Computed values

PH<sub>3</sub>/RuO<sub>2</sub>(110), clean surface, coverage 0.85 per nm², intact by rev-vdW-DF2 (remark: at best metastable, as a reacted form is lower in r2SCAN+rVV10) → shortest bond from adsorbate P to surface Ru 2.36 Å